{"formula": "tetragonal B2NP", "sg": "P-4m2, tetragonal", "case": "neutral B on the P site (BP), 64-atom cell, from the pure elements", "xc": "DFT (LDA)", "remark": "doubtful: it includes the strain energy of another functional's geometry", "formation energy E_f [eV]": 1.19}
{"formula": "ReSi5N8", "sg": "P1", "case": "far pair", "xc": "hybrid DFT (HSE06)", "calculated max. energy gap near EF [eV]": 1.473, "calculated energy gap between occupied and unoccupied states [eV]": 1.473, "net magnetic moment of the simulation cell (spin only) [Bohr magnetons]": 2, "highest spin moment of any atom [Bohr magnetons]": 0.501}
{"formula": "rhombohedral CrRuFeGe", "sg": "R3m, rhombohedral", "case": "neutral vacant Ru site (VRu), 32-atom cell", "xc": "DFT (PBEsol)", "mean radial displacement of the defect's first coordination shell (positive outward) [Å]": -0.166, "maximum host-atom displacement Δr_max [Å]": 0.226}
{"formula": "tetragonal AgCu2SnSe4", "sg": "I-42m, tetragonal", "case": "neutral vacant Se site (VSe), 32-atom cell, from the pure elements", "xc": "hybrid DFT (HSE06)", "remark": "doubtful: it includes the strain energy of another functional's geometry", "formation energy E_f [eV]": 1.30}
{"formula": "pyrite-type PdN2", "sg": "Pa-3", "case": "As substituting for Pd, 1 in 16", "xc": "r²SCAN+D3(BJ)", "calculated energy gap between occupied and unoccupied states [eV]": 0.000}
{"formula": "monoclinic Rh16PbGe11Si4", "sg": "Cm, monoclinic", "xc": "DFT (PBEsol)", "density of states within about 0.4 eV of the Fermi energy [states/eV per atom]": 0.433}
{"formula": "tetragonal AgCuAl3", "sg": "I4mm, tetragonal", "xc": "PET-OMat-S (machine-learned potential)", "second-order elastic constant C44 [GPa]": 0.43, "Poisson's ratio νH in the Hill approximation": 0.445}
{"formula": "tetragonal NiAlS2", "sg": "I-42d, tetragonal", "case": "Pt replacing Ni (PtNi), 10% Pt", "xc": "DFT (r2SCAN)", "unit cell dimension a [Å]": 5.268, "c-axis length [Å]": 10.34, "avg. dopant–NN distance (4 neighbors) [Å]": 2.384, "relative change in mean atomic volume [%]": 1.194}
{"formula": "orthorhombic Zn2AlNO2", "sg": "Cmc21, orthorhombic", "xc": "DFT (r2SCAN)", "calculated lowest direct band-gap energy E_dir [eV]": 2.301}
{"formula": "trigonal Rb3K3Cd6As5P", "sg": "P31m, trigonal", "xc": "CAM-B3LYP", "remark": "doubtful: it includes the strain energy of another functional's geometry", "RbKCd2P2–RbKCd2As2 mixing energy (P-3m1 endmembers as reference) [meV/atom]": 0.900}
{"formula": "monoclinic PdNb2S4Se2", "sg": "C2/m, monoclinic", "case": "two-dimensional structure, 1 layer", "xc": "HSE06+D3(BJ)", "calculated bandgap [eV]": 0.00}
{"formula": "hexagonal LaNiSb", "sg": "P63/mmc, hexagonal", "xc": "DFT (r2SCAN)", "density of states within about 0.4 eV of the Fermi energy [states/eV per atom]": 0.511}
{"formula": "MoWCo4Ni2", "sg": "Cmmm", "xc": "hybrid DFT (HSE06)", "density of states within about 0.4 eV of the Fermi energy [states/eV per atom]": 0.579, "isotropic shear modulus μ (Hill approximation) [GPa]": 138.7, "modulus of elasticity (Hill average) [GPa]": 359.5, "Γ-point frequency of the computational cell's topmost phonon branch [1/cm]": 274.6, "WCo2Ni–MoCo2Ni mixing energy (I4/mmm endmembers as reference) [meV/atom]": 0.128, "Poisson's ratio νH in the Hill approximation": 0.296}
{"formula": "Cs2LiSb", "sg": "Cmcm", "xc": "PET-OMat-S (machine-learned potential)", "softest optical mode frequency at q = 0 (negative if unstable) [1/cm]": 30.80}
{"formula": "Be2Zn3SSe4", "sg": "I-4m2", "case": "(100) surface, 3.8 Å film", "xc": "hybrid DFT (HSE06)", "IP [eV]": 6.13}
{"formula": "TaW3Mo2", "sg": "P4/mmm", "xc": "DFT (r2SCAN)", "unit cell dimension a [Å]": 3.181, "c-axis length [Å]": 9.557, "crystallographic density Dx [g/cc]": 15.88, "average nearest-neighbor distance [Å]": 2.744, "average distance between W and its 8 nearest neighbours [Å]": 2.746}